hybrid DFT (HSE06) run on B-Nb2O5 [C2/c], Ir on Nb's site (remark: spin-orbit coupling matters here, and is left out; less sure for a partly filled d or f shell; a charge may not be stable; the host's gap is unsure) finished: ε(1-/2-) − Ev = 2.45 eV, Ec − ε(1-/2-) = 1.64 eV
DFT (r2SCAN) run on an extra Pt atom in amorphous Si2N2O, mean over cells' lowest sites (remark: not checked against measurements; a learned potential made the glass; the guest binds to a flaw of the glass in some cells; inside a band) finished: ε(2+/1+) − Ev = -0.24 eV
DD-r2SCAN run on diamond-cubic Ge [No. 227], Ir substitutional (Ir_Ge), in its lowest form at each charge finished: ε(1+/0) − Ev = 0.33 eV, dε(+1/0)/dP, referenced to the VBM = -1 meV/GPa, pressure coefficient of the depth of the (+1/0) charge transition level below the conduction band edge = 49 meV/GPa
DD-RSH-CAM run on YAG (Al5O12Y3) [No. 230], Li interstitial defect (Li_i) (remark: a lower state may be missing; the host's gap may be too wide; this method missed its lab check) finished: ε(1+/0) − Ev = 7.32 eV, Ec − ε(1+/0) = 0.76 eV
HSE06 + a hydrogenic model with r2SCAN's band mass run on rhombohedral Bi2Te3 [R-3m], Cd on Bi's site (remark: spin-orbit coupling matters here, and is left out; this method missed its lab check) finished: ε(0/1-) − Ev = 0.00 eV, Ec − ε(0/1-) = 0.86 eV
DD-r2SCAN run on cubic Y2O3 [Ia-3], Si on Y's site, on the Y site with 6 O neighbours at a mean 2.28 Å, net spin 0 μB at charge +1 and 1 μB at charge 0 (remark: one charge is never the lowest (negative U)) finished: ε(1+/0) − Ev = 5.66 eV, Ec − ε(1+/0) = 1.16 eV
G0W0 from r2SCAN + r2SCAN relaxation energies run on tetragonal HfO4Si [No. 141], Ar interstitial defect (Ar_i) (remark: the carriers may be the host's own; a lower state may be missing; the host's gap may be too narrow; the carriers probably lie mostly on the host's atoms; not converged with the cell's size; not checked against measurements) finished: ε(0/2-) − Ev = 6.49 eV
DD-r2SCAN run on w-AlN, O interstitial defect (O_i), net spin 0 μB at charge 0 and 1 μB at charge -1 (remark: one charge is never the lowest (negative U)) finished: ε(0/1-) − Ev = 4.35 eV, Ec − ε(0/1-) = 2.30 eV
DD-r2SCAN run on HfZrO4 [Pc], C on O's site, on the O site with 2 Hf + 2 Zr neighbours at a mean 2.19 Å, net spin 1 μB at charge +5 and 0 μB at charge +4 (remark: it has rearranged away from the named sites; one charge is never the lowest (negative U); an unsure charge correction; a lower structure may be missing) finished: ε(5+/4+) − Ev = 2.16 eV, Ec − ε(5+/4+) = 4.17 eV
hybrid DFT (HSE06) run on CO at the S site of a free-standing CdI2-type (1T) HfS2 monolayer (remark: the same atoms are lower as another defect; such values missed their lab check) finished: ε(2+/0) − Ev = 1.14 eV, Ec − ε(2+/0) = 1.04 eV, absolute (+2/0) transition level (vacuum level = 0) = -5.92 eV
DD-r2SCAN run on bixbyite In2O3, Au substituting for In (Au_In), on the In site with 6 O neighbours at a mean 2.18 Å, net spin 0 μB at charge +2 and 1 μB at charge +1 (remark: one charge is never the lowest (negative U)) finished: ε(2+/1+) − Ev = 1.79 eV, Ec − ε(2+/1+) = 1.73 eV
DFT (r2SCAN) run on interstitial Nb atom in amorphous hydrogenated silicon carbonitride, a-SiCN:H, containing 39 at.% H, mean over cells' lowest sites (remark: not checked against measurements; the glass is a bond-switching model; inside a band) finished: ε(3+/2+) − Ev = -0.60 eV
DD-RSH-CAM + a hydrogenic model with r2SCAN's band mass run on rhombohedral Bi2Se3 [R-3m], C on Bi's site (remark: spin-orbit coupling matters here, and is left out; this method missed its lab check) finished: ε(1+/0) − Ev = 0.75 eV, Ec − ε(1+/0) = 0.00 eV
DD-r2SCAN run on c-boron arsenide, Zn on the B site, global-minimum configuration found for each charge state (remark: not checked against measurements) finished: ε(0/1-) − Ev = 0.08 eV, dε(0/-1)/dP, referenced to the VBM = -1 meV/GPa, pressure coefficient of the depth of the (0/-1) charge transition level below the conduction band edge = -6 meV/GPa
r2SCAN with HSE06 band edges run on zircon (O4SiZr), vanadium substituting for Zr (remark: less sure for a partly filled d or f shell; the host's gap may be too narrow; this method missed its lab check) finished: ε(1+/0) − Ev = 1.80 eV, Ec − ε(1+/0) = 4.65 eV, ε(0/1-) − Ev = 2.91 eV, Ec − ε(0/1-) = 3.54 eV, ε(1-/2-) − Ev = 5.12 eV, Ec − ε(1-/2-) = 1.33 eV
PBEsol on r2SCAN geometries run on an extra La atom in amorphous Al3O3N, mean over cells' lowest sites (remark: not checked against measurements; a learned potential made the glass) finished: ε(3+/1+) − Ev = 2.20 eV
HISS run on anatase TiO2 [I41/amd], Cu on Ti's site, net spin 4 μB at charge +1 and 3 μB at charge 0 (remark: the same atoms are lower as another defect; the host itself traps this carrier about as well; this method missed its lab check) finished: ε(1+/0) − Ev = 1.35 eV, Ec − ε(1+/0) = 3.11 eV
hybrid DFT (HSE06) run on wurtzite OZn [No. 186], complex formed by Na substituting for Zn and Ag substituting for Zn (Na_Zn–Ag_Zn), in its lowest form at each charge (remark: the pair may not be bound; not checked against measurements) finished: ε(1-/2-) − Ev = 1.87 eV, dε(-1/-2)/dP, referenced to the VBM = 9 meV/GPa, pressure coefficient of the depth of the (-1/-2) charge transition level below the conduction band edge = 7 meV/GPa
dielectric-dependent range-separated hybrid r2SCAN run on NH2 on Te's site in free-standing monolayer 2H-MoTe2 (remark: the same atoms are lower as another defect; such values missed their lab check) finished: ε(0/1-) − Ev = 1.59 eV, Ec − ε(0/1-) = 0.31 eV, absolute (0/-1) transition level (vacuum level = 0) = -3.81 eV
DD-r2SCAN run on quartz (O2Si) [No. 154], complex formed by S substituting for O and Ga substituting for Si (S_O–Ga_Si), in its lowest form at each charge (remark: not checked against measurements) finished: ε(1+/0) − Ev = 3.61 eV
hybrid DFT (HSE06) run on CO at the Se site of a free-standing CdI2-type (1T) PtSe2 monolayer (remark: such values missed their lab check) finished: ε(1+/0) − Ev = 0.22 eV, Ec − ε(1+/0) = 1.76 eV, absolute (+1/0) transition level (vacuum level = 0) = -5.91 eV, ε(0/1-) − Ev = 1.30 eV, Ec − ε(0/1-) = 0.68 eV, absolute (0/-1) transition level (vacuum level = 0) = -4.84 eV
DFT (r2SCAN) run on m-O2Zr, Cu substituting for Zr (Cu_Zr), net spin 1 μB at charge -2 and 0 μB at charge -3 (remark: this method missed its lab check) finished: ε(2-/3-) − Ev = 3.31 eV, Ec − ε(2-/3-) = 0.84 eV
DFT (r2SCAN) run on β-Ga2O3 [No. 12], complex formed by a Ga-site vacancy and Hf substituting for Ga (V_Ga–Hf_Ga), in its lowest form at each charge (remark: its two charges lie on unlike sites or axes; not checked against measurements) finished: ε(0/2-) − Ev = 1.01 eV, dε(0/-2)/dP, referenced to the VBM = 16 meV/GPa, pressure coefficient of the depth of the (0/-2) charge transition level below the conduction band edge = 29 meV/GPa
DD-RSH-CAM run on orthorhombic CN4Si2 [No. 41], Cu interstitial defect (Cu_i) (remark: a lower state may be missing; less sure for a partly filled d or f shell; a charge may not be stable; this method missed its lab check) finished: ε(1+/0) − Ev = 5.21 eV, Ec − ε(1+/0) = 2.24 eV, ε(0/1-) − Ev = 5.26 eV, Ec − ε(0/1-) = 2.20 eV
hybrid DFT (HSE06) run on tetragonal AlGaSb2 [No. 115], Zr substituting for Al (Zr_Al), an ordered alloy (remark: spin-orbit coupling matters here, and is left out; less sure for a partly filled d or f shell; this method missed its lab check) finished: ε(1+/0) − Ev = 0.58 eV, Ec − ε(1+/0) = 0.51 eV
DD-RSH-CAM run on cubic Al3As4In [No. 215], Au substituting for Al (Au_Al), an ordered alloy (remark: spin-orbit coupling matters here, and is left out; less sure for a partly filled d or f shell) finished: ε(1-/2-) − Ev = 1.19 eV, Ec − ε(1-/2-) = 1.07 eV
HISS run on 4H-SiC [P63mc], Mg on Si's site next to Mg on Si's site, on the quasi-cubic site of Si and the quasi-cubic site of Si, net spin 2 μB at charge -2 and 1 μB at charge -3 (remark: the spin is unsure; the pair isn't bound at some charges; this method missed its lab check) finished: ε(2-/3-) − Ev = 1.68 eV, Ec − ε(2-/3-) = 2.00 eV
r2SCAN+rVV10+SOC run on Fe_Pt in free-standing monolayer 1T-PtS2 (remark: such values missed their lab check) finished: ε(1+/0) − Ev = -0.06 eV, Ec − ε(1+/0) = 2.08 eV, absolute (+1/0) transition level (vacuum level = 0) = -6.66 eV, ε(0/1-) − Ev = 1.44 eV, Ec − ε(0/1-) = 0.58 eV, absolute (0/-1) transition level (vacuum level = 0) = -5.16 eV
HISS run on monoclinic HfO2, complex formed by a H interstitial defect and an O-site vacancy (H_i–V_O), on the O site with 3 Hf neighbours at a mean 2.08 Å, net spin 1 μB at charge +2 and 0 μB at charge +1, in a metastable form at charge +1 (remark: one charge is never the lowest (negative U); the pair isn't bound at some charges; this method missed its lab check) finished: ε(2+/1+) − Ev = 4.62 eV, Ec − ε(2+/1+) = 1.95 eV
hybrid DFT (HSE06) run on cubic C [No. 227], Pt substitutional (Pt_C), net spin 0 μB at charge +2 and 1 μB at charge +1 finished: ε(2+/1+) − Ev = 1.17 eV, Ec − ε(2+/1+) = 4.12 eV
DFT (r2SCAN) run on β-N4Si3 [No. 176], complex formed by a Si-on-N antisite and Al substituting for Si (Si_N–Al_Si), on the N site with 3 Si neighbours at a mean 1.73 Å, net spin 0 μB at charge +2 and 1 μB at charge +1 (remark: it has rearranged away from the named sites; one charge is never the lowest (negative U); this method missed its lab check) finished: ε(2+/1+) − Ev = 1.19 eV, Ec − ε(2+/1+) = 3.80 eV
hybrid DFT (HSE06) run on orthorhombic N5Ta3, Ag interstitial defect (Ag_i) (remark: a lower state may be missing; less sure for a partly filled d or f shell; a charge may not be stable; this method missed its lab check) finished: ε(3+/1+) − Ev = 0.05 eV, Ec − ε(3+/1+) = 2.22 eV